Calculated properties

compound & system & theory & largest ∠F–Si–N [degrees] \\
\hline
gaseous SiF4(NHMe2) & name: (dimethylamine)tetrafluorosilicon & ωB97X-D3(BJ) & 180 \\